{"compound": "KHTeOF4", "space_group": "P2_1", "method": "DFT-r2SCAN", "single-axis rms displacement u_rms (K, 0 K) [Å]": 0.066, "single-axis rms displacement u_rms (H, 0 K) [Å]": 0.137, "single-axis rms displacement u_rms (Te, 0 K) [Å]": 0.043, "single-axis rms displacement u_rms (O, 0 K) [Å]": 0.070, "single-axis rms displacement u_rms (F, 0 K) [Å]": 0.079}
{"compound": "SrMgCr(PO4)2", "space_group": "P-1", "system": "at 300 K", "method": "r²SCAN+U", "phononic part of the thermal conductivity [W/(m·K)]": 2.2, "lattice contribution to thermal conductivity in the isotopically pure limit [W/(m·K)]": 2.2, "κph with boundary scattering for 100 nm grains [W/(m·K)]": 1.8, "phonon thermal diffusivity [mm²/s]": 0.91, "mode-heat-capacity-weighted average anharmonic linewidth as a percentage of frequency": 2.6}
{"compound": "AgZn2GaO4", "space_group": "I-42m", "system": "aluminum on the zinc site (AlZn), in equilibrium with the phases into which the crystal would decompose", "method": "r²SCAN with HSE06 band edges", "remark": "further charges may be stable", "formation energy (charge +1, Fermi level at VBM) [eV]": -0.32}
{"compound": "Fe2Co3Si", "space_group": "Cmmm", "method": "r²SCAN with spin–orbit coupling", "μ_orb of Fe (spins ∥ b) [μB]": 0.055, "μ_orb of Si (spins ∥ b) [μB]": -0.002, "orbital magnetic moment of iron with spins along the a axis [μB]": 0.050, "orbital magnetic moment of silicon with spins along the a axis [μB]": -0.002}